Computed values

PBEsol gives zinc incorporated on the copper sublattice (ZnCu) in copper indium telluride in #122 (1 in 8) a ΔE_sub of 0.15 eV. rev-vdW-DF2 predicts that a 2D form of ordered AgBr0.5I0.5 in #186 (2 layers) (remark: doubtful) has a valence band maximum below the vacuum level of 6.24 eV. r²SCAN predicts that a neutral iron-on-palladium antisite (FePd) in Fe2PtPdNi4 in #123 (32-atom cell) has an average DOS within approximately ±0.4 eV of the Fermi level of 0.609 states/eV per atom, a spin polarisation in the vicinity of the Fermi level of -57.94 %, a total spin magnetic moment of the cell of 44.03 μ_B and a maximum local spin moment of 3.354 μ_B. SOGGA gives corundum-type vanadium sesquioxide an average DOS within approximately ±0.4 eV of the Fermi level of 0.776 states/eV per atom, a spin polarisation in the vicinity of the Fermi level of 49.61 % and a maximum local spin moment of 1.145 μ_B. Measurements on V2O3 (R-3c) find an ordered moment of 1.2 μB (for V). r²SCAN gives zinc incorporated on the gallium sublattice (ZnGa) (site 4 of 4) in Ga4Al2P3Sb3 in #156 (1 in 12) a unit-cell parameter a of 4.075 Å, a c-axis lattice parameter of 20.35 Å, a mean dopant-site bond length (CN = 4) of 2.502 Å and a relative change in mean atomic volume of -0.711 %. r²SCAN predicts that the (100) surface of W7Ag in Cmmm (4.7 Å film) has a γ_surf of 3.43 J/m^2. LDA gives Li2TeF6 in #162 a directionally averaged hole effective mass (harmonic mean) of 1.395 m₀. r²SCAN gives a neutral vacancy on the zinc sublattice (VZn) (site 2 of 4) in MgCdZn4S6 in #156 (36-atom cell) (remark: doubtful: the moment doesn't fit the electron count, so bands are partly filled on this k-mesh) a total spin magnetic moment of the cell of 1.75 μ_B and a maximum local spin moment of 0.334 μ_B. PBEsol predicts that LaScNi2Si2 in #164 has an average DOS within approximately ±0.2 eV of the Fermi level of 0.498 states/eV per atom, a Hill shear modulus of 67.29 GPa, a Young's modulus (Voigt–Reuss–Hill average) of 169.7 GPa, a C11 of 236.0 GPa, a C12 of 76.04 GPa and a C13 of 67.86 GPa. r2SCAN+D3(BJ)-ATM gives the (110) MgZrPd2 surface in #225 (6.9 Å film) a γ_surf of 1.59 J/m^2. LDA gives a neutral vacancy on the iodine sublattice (VI) (site 2 of 2) in a sheet of zirconium diiodide (36-atom cell) a CBM depth below vacuum of 3.71 eV. r²SCAN predicts that TiZr8 in P6/mmm has a ΔH_f of 0.02 eV per atom. PBEsol gives bromine incorporated on the oxygen sublattice (BrO) (site 2 of 6) in Sc3ZrO6 in #11 (1 in 24) an average DOS within approximately ±0.4 eV of the Fermi level of 0.149 states/eV per atom. LDA gives the (11-20) In3Te surface in #166 (6.2 Å film) (remark: doubtful: it includes the strain energy of another functional's geometry) a γ_surf of 0.42 J/m^2. MS1 gives CuAgB2Se4 in #82 a ΔH_f of -0.06 eV per atom. r²SCAN gives Y2PtPd5 in #55 an average DOS within approximately ±0.4 eV of the Fermi level of 0.549 states/eV per atom. r²SCAN predicts that W substituting for Ta in TaNbNi2Al4 in Cm (1 in 4) has a unit-cell parameter a of 8.945 Å, a b-axis lattice constant of 3.730 Å, a c-axis lattice parameter of 7.675 Å, a mean dopant-site bond length (CN = 12) of 2.695 Å and a relative change in mean atomic volume of -0.677 %. r²SCAN gives Zn substituting for Cu in Cu2CdGeTe4 in I-42m (1 in 8) a unit-cell parameter a of 6.214 Å, a c-axis lattice parameter of 12.08 Å, a mean dopant-site bond length (CN = 4) of 2.661 Å and a relative change in mean atomic volume of 1.630 %. HSE06 gives Zn5SSe2Te2 in #119 a computed minimum direct energy gap of 1.990 eV. PBEsol+DMFT predicts that a neutral titanium-on-cobalt antisite (TiCo) (site 2 of 4) in TiWCo8Al2 in #156 (36-atom cell) has a largest persistent d-electron local moment in the paramagnet of 0.501 μ_B and a largest equal-time local magnetic moment of any d shell of 1.617 μ_B. r²SCAN predicts that the (001) CrPd3Au surface in #15 (4.5 Å film) (remark: not the ground state) has an electron work function of 5.04 eV. PBEsol+DMFT gives the (001) TiTaSn surface in #139 (7.3 Å film) a largest persistent d-electron local moment in the paramagnet of 0.247 μ_B, a largest equal-time local magnetic moment of any d shell of 1.660 μ_B and a ratio of the quasiparticle effective mass to the band mass of 1.184. PET-MAD-S 1.6 (machine-learned potential) gives the (110) MgSc3Ru2 surface in #123 (6.8 Å film) a γ_surf of 1.72 J/m^2. RS-DDH gives Mn substituting for Cu in 2H-ScCuO2 in P63/mmc (1 in 8) a computed occupied-unoccupied gap of 1.391 eV, a total spin magnetic moment of the cell of 4 μ_B and a maximum local spin moment of 3.639 μ_B. SevenNet-l3i5 (machine-learned potential) predicts that ScRhGe in #189 has a ΔH_f of -1.01 eV per atom. r²SCAN predicts that the (100) SrSnS2F surface in #129 (3.9 Å film) has a computed energy band gap of 0.00 eV. HSE06 predicts that the (11-20) Hf3ZrCN2 surface in #160 (4.8 Å film) (remark: doubtful: it includes the strain energy of another functional's geometry) has a γ_surf of 2.67 J/m^2. PET-MAD-S 1.6 (machine-learned potential) gives S substituting for Te (site 2 of 3) in Cd2ZnTe3 in Cc (1 in 18) a ΔE_sub of -0.38 eV. PBEsol predicts that Sn4GeC3 in #8 has a ΔH_f of 0.72 eV per atom. TPSSh gives cadmium incorporated on the boron sublattice (CdB) (site 2 of 2) in calcium tetraborate in #31 (1 in 16) a computed max. energy gap near E_F of 4.710 eV, a computed occupied-unoccupied gap of 1.423 eV, a total spin magnetic moment of the cell of 1 μ_B and a maximum local spin moment of 0.566 μ_B. HSE12s predicts that the (11-20) surface of PtPd5 in P-6m2 (8.2 Å film) has an electron work function of 4.92 eV. MACE-MPA-0 (machine-learned potential) predicts that Ni3Al2 in Fdd2 has a softest optical mode frequency at q = 0 (negative if unstable) of 88.86 cm-1.